Calculated properties

- SH/H-terminated Ge(100)-(2×1) (one of each per dimer, all SH on the same side of the dimer row), band of the S-H stretch of weakly hydrogen-bonded SH bonded to Ge (mixed with the S-H stretch of SH bonded to Ge; one mode per cell) at the reacting site before the step S-H* + Hf(NMe2)4 → S-Hf(NMe2)3* + HNMe2, cell area 1.3 nm²: PBEsol (remark: not checked against measurements) surface-normal component of the infrared intensity per cell 0.4 km/mol
- orthorhombic (Pca2_1) ZrO2(001) ferroelectric capacitor with W(110) electrodes at zero bias, 8 cation planes thick, bcc W strained to fit the film, abrupt single-domain model, polarization counted from cubic fluorite, with 1/2 O added for each outermost cation at its top interface: TASK on r2SCAN+rVV10 geometries (remark: not checked against measurements; such voltages were far off in lab checks, mostly with the wrong sign) built-in voltage V_bi (top minus bottom electron barrier, D = 0) -0.34 V
- Si0.5Ge0.5(100)(2×1) with one H at each end of every dimer, after taking up 4.9 × 10¹⁴ HCl/cm², recoil ejection of H from the surface, 3.443 eV H recoil perpendicular to and away from the surface, site 1.98 Å below the outermost atom, 1 H–Ge surface bond, cell area 1.22 nm², 0 K, one run: r2SCAN molecular dynamics atomic-sphere magnetic moment of the H at t = 2.22 fs 0.00 Bohr magnetons, atomic-sphere magnetic moment of the H at t = 5.2 fs 0.00 Bohr magnetons, atomic-sphere magnetic moment of the H at t = 9.7 fs 0.33 Bohr magnetons, atomic-sphere magnetic moment of the H at t = 15.96 fs 0.37 Bohr magnetons, atomic-sphere magnetic moment of the H at t = 25.19 fs 0.38 Bohr magnetons, atomic-sphere magnetic moment of the H at t = 33.93 fs 0.38 Bohr magnetons
- W [Pm-3n], dissolved Ga: RPBE on r2SCAN geometries (remark: the same calculation in r2SCAN missed its lab check on differences between solutes) equilibrium vacancy-mechanism diffusion activation energy Q, measured from its lowest-energy site 5.99 eV
- polar orthorhombic (Pca21) ZrO2 with Ca on 3.12% of the cation sites, compensating vacancies on 1.56% of the O sites and uncompensated vacancies on 3.12% of the O sites, stress-free, one quasi-random Zr31CaO61 cell, uniform polarization reversal with oxygen crossing the cation planes, through Pbcm: r²SCAN (remark: the same calculation in r2SCAN+rVV10 missed its lab check; real films switch at far lower fields) intrinsic coercive field for forward switching, from the steepest slope of the energy path 14.4 MV/cm, backward intrinsic coercive field (maximum-slope estimate from the switching path) 13.7 MV/cm
- 4H-SiC(000-1), with one H on each top C atom, after replacing 9.2 H per nm² by Br, reaction H(surface) + HBr(g) → Br(surface) + H2(g), 0.98 nm² cell: rev-vdW-DF2//r2SCAN+rVV10 (remark: r2SCAN+rVV10 missed its lab check on metals; a rebuilt layer, which a real surface needn't reach; on the hexagonally stacked one of this polytype's two terraces) mean energy of reaction for building up this coverage from zero 1.15 eV, avg. reaction energy, initial coverage 6.1 nm⁻², final coverage as stated 2.03 eV
- amorphous SiO2 surface carrying 4.1 × 10¹⁴ OH/cm², band of the antisymmetric deformation of CH3 bonded to C (mixed with the scissor of CH2 bonded to C and N; 3 modes per cell) at the reacting site after the step O-H* + (O)2Hf(NEtMe)2* → (O)3Hf(NEtMe)* + HNEtMe (earlier: Hf(NEtMe)4 binds at O-H and loses NEtMe as HNEtMe, then the grafted group loses NEtMe as HNEtMe to another O-H), cell area 1.5 nm²: r2SCAN+rVV10 (remark: such values missed their lab check in r2SCAN+rVV10; one small patch, and a learned potential made the glass; the product may have lower forms) lowest harmonic frequency in the band 1474 1/cm, highest harmonic frequency in the band 1496 1/cm
- gas-phase addition pathway from OsO4 + H2S to OsO3(OH)(SH): r2SCAN-D4//ωB97X-D3(BJ) (remark: not checked against measurements) activation enthalpy ΔH‡ at 298 K for the singlet pathway from isolated reactants 91.4 kJ mol⁻¹
- ZnO (P63mc) with Pb on 2.78% of the Zn sites (1.2×10²¹ cm⁻³), periodic array of neutral dopants, at the undoped r2SCAN lattice, no spin-orbit coupling: LAK on r2SCAN geometries (remark: not checked against measurements) zone-folding-corrected conduction-band group velocity relative to the undoped band's, at the Fermi level that one electron per dopant would give 0.93, spectral weight of the unfolded conduction band at the level corresponding to one electron per dopant 81 %, Pb character of the CB (at E_F for 1 e⁻ per dopant) 3.3 %, replaced-atom character of the undoped conduction band at the energy corresponding to a filling of one electron per dopant 1.2 %
- m-hafnium oxide, pair made of a sulfur dopant on an oxygen site and a strontium dopant on a hafnium site, charge +1, spin 1/2, on the O site with 3 Hf at a mean 2.08 Å, about C1 symmetry, nucleus: S with 2 O at 1.66 to 2.03 Å, 3 Hf at 2.49 to 3.31 Å and 1 Sr at 2.74 Å, part of the defect and with the most spin: HSE06 (remark: this charge is never the stable one; the isotropic part lacks core polarization) sulfur-33 hyperfine interaction principal value closest to zero 152 MHz, ³³S HFC tensor principal component (intermediate in magnitude) 160 MHz, ³³S A-tensor eigenvalue with the largest absolute value 311 MHz
- gaseous WS3, name: tungsten trisulfide: binary-encounter-Bethe (BEB) theory on G0W0 levels//ωB97X-D3(BJ) (remark: not checked against measurements) total electron-impact ionization cross section at 70 eV 17.4 Å², total electron-impact ionization cross section at 100 eV 16.2 Å², total electron-impact ionization cross section at 200 eV 12.1 Å², total electron-impact ionization cross section at 500 eV 6.77 Å², total electron-impact ionization cross section at 1000 eV 4.03 Å²
- tantalum carbide [Fm-3m], isolated [100] nanowire with a diameter of 0.62 nm, made, longitudinal transport at 300 K, one 12-atom Ta6C6 unit per period: RPBE on rescaled r2SCAN geometries (remark: not checked against measurements) ballistic conductance G_b 3.84 G₀, area-normalized ballistic conductance 0.981 ×10¹⁵ S/m², bulk-normalized ballistic conductance per area 1.06, ratio of electrical conductivity to that of the bulk for a common constant relaxation time 0.665
- In-Zn-O in the amorphous phase (In:Zn at. ratio 1:2), In atom (bonded to 5 O; 2.64 Å from the defect) at an O vacancy holding two H (charge +2; as one H on metal and a hydroxyl; the missing O was bonded to 2 In and 2 Zn; nearest metals Zn at 1.9 Å, In at 2.4 Å, Zn at 2.7 Å, In at 2.7 Å and Zn at 3.1 Å): r²SCAN (remark: such values missed their lab check, which had only other elements; a learned potential made the glass) C_Q (e²qQ/h) of ¹¹⁵In -165 MHz, asymmetry parameter of the nuclear quadrupole interaction 0.20
- a regular Ge-Ge bond near the interface of GeO2 on Ge(001) (model 2), 0.0 Å into the Ge from interface 1, total charge +1, reaction: Ge-H-Ge → Ge-Ge + H on a nearby anion: HISS + transition-state theory with a kT/h prefactor (remark: one path at one site in one model; not checked against measurements) log10 of the ZPE-corrected forward rate constant in s⁻¹ at 125 °C -7.1, log10 of the ZPE-corrected forward rate constant in s⁻¹ at 400 °C 1.3
- Al3Ni2 [P-3m1], fluorine hopping between interstitial positions: PBEsol on rescaled r2SCAN geometries (remark: not checked against measurements; one hop wasn't confirmed by a DFT saddle, so a barrier may be higher; reaching this path from the most stable site may cost more) activation barrier for 3D migration neglecting zero-point vibrational energy 3.31 eV, migration energy E_m for three-dimensional diffusion including r2SCAN ZPE 3.30 eV
- clean RuAl(110), ordered monolayer of the thiol C11H22S (R-SH → RS* + ½ H2, R = undec-10-enyl): BEEF-vdW on rev-vdW-DF2 geometries (remark: not checked against measurements; r2SCAN+rVV10's magnetism here may be an artefact; a small difference, which magnifies errors) incremental reaction energy per added molecule (3.19 → 3.99 nm⁻², negative if exothermic) -3.0 eV, incremental reaction energy per added molecule (3.99 → 5.32 nm⁻², negative if exothermic) -1.3 eV
- (10-10) surface of LaCl3, reaction La* + 3 Cl* + 2 Hdmae(g) → La vacancy + LaCl(dmae)2(g) + 2 HCl(g) (dmae = 2-dimethylaminoethoxide) at a top La atom (originally bonded to 8 Cl), 1.96 nm² surface cell: ωB97M-V//r2SCAN+rVV10 (remark: r2SCAN+rVV10 missed its lab check on which materials etch) overall reaction energy per removed atom 5.26 eV
- interstitial oxygen in amorphous In2O3, site hosting a peroxo group at defect charge 0, one O bound to two In (2.15, 2.40 Å) and the other to three In (2.20, 2.23, 2.26 Å): HSE06 (relaxed in HSE06) (remark: a learned potential made the glass; not checked against measurements, and a related check on crystals missed; one site in one model; a lower form of another sort isn't counted) effective U parameter (correlation energy) -1.30 eV
- (0001) face of AlN with three quarters of its outermost aluminum atoms bound to OH and the remainder to H2O, Hf atom (in C8H26HfN4; bonded to 4 N, and to O of the surface) of reacted Hf(NMe2)4 (turned into C8H26HfN4 (with H2 from the slab, on O)), adsorption density 1.00 nm⁻²: r2SCAN ΔSCF on r2SCAN+rVV10 geometries (remark: its lab check passed, but had no case like this; the slab has an unscreened polarization field; the surface is metastable, as it has a lower form; the slab's own field lowers the top's lines by roughly 0.55 eV against the substrate's; its calibration, in a metal, may not carry over; other products may be lower; less sure for a transition metal in a compound) Hf 4f7/2 BE (vs. E_vac of the adsorbate-free surface, one-point calibration to experiment) 21.99 eV
- an O vacancy with added F near the interface of HfO2 on GaN(0001), 0.8 Å into the amorphous HfO2 from interface 1, the Ga face, (0001), of GaN against HfO2: r²SCAN (remark: one site in one model; includes a wider rearrangement of the stack; a lower structure may be missing; not checked against measurements) energy gained by binding F, relative to interstitial F 4.2 Å into a-HfO2, for E_F at the GaN valence-band edge 2.71 eV, energy gained by binding F, relative to interstitial F 4.2 Å into a-HfO2, for E_F at the centre of the GaN gap 2.71 eV
- tungsten diselenide, selenium recoil atom, 2H stacking, CN = 3 (W), N = 150 atoms, T = 0 K, lattice from r2SCAN+rVV10, recoil tilted ~3° from [10-10], 65° from the vector to a bonded atom, impact parameter b = 1.5 Å for the W 3.9 Å downrange, E_PKA = 51.4 eV, single run: HSE06 on r2SCAN geometries (remark: not checked against measurements) excess potential energy ΔE_pot over the pristine lattice at the trajectory's highest-energy snapshot 41.84 eV
- fluorinated m-HfO2(-111) with 18.3 F/nm², reaction Hf(CF3COO)2* + 2 F* → Hf vacancy + HfF2(CF3COO)2(g) at a top Hf atom (originally bonded to 6 F; already out on the surface, 6.3 Å from its lattice site), rebuilt surface, 1.31 nm² simulation cell: HSE06-D3(BJ)//r2SCAN+rVV10 (remark: not checked against measurements; the surface has many rebuilt forms, and lower ones may exist; the surface is metastable, as it has a lower form) ΔE_des of the etch product 3.66 eV
- carbon [Fd-3m], pair made of substitutional beryllium and substitutional silicon, charge -1, spin 1/2, about C3v symmetry, nucleus: C with 3 C at 1.52 Å and 1 Si at 1.75 Å, 1.75 Å from the atom with the most spin, mean of 3 alike: r2SCAN on HSE06 geometries (remark: in a test radical the isotropic part was over 25% off the all-electron value) ¹³C isotropic hyperfine parameter a_iso 10.4 MHz, b(¹³C) (where A∥ = a + 2b) 2.28 MHz
- amorphous Ga-Zn oxide (Ga:Zn = 1:2), Zn atom (bonded to 4 O; 2.83 Å from the defect) at interstitial H (charge -1; as a hydroxyl; nearest metals Ga at 2.4 Å, Ga at 2.6 Å, Zn at 2.6 Å, Zn at 2.8 Å and Zn at 3.0 Å): r²SCAN (remark: not checked against measurements; a learned potential made the glass; metals trap two of the electrons, and in HSE06 such forms are almost never as stable as charge +1; without the cell's charged background, about 0.2 eV higher per unit of positive charge; with the core hole its sign may differ) Zn 1s BE shift (initial state only) vs. mean Zn BE of the defect-free film 0.12 eV, Zn 1s binding energy shift in the initial-state approximation, relative to the same atom without the defect 0.15 eV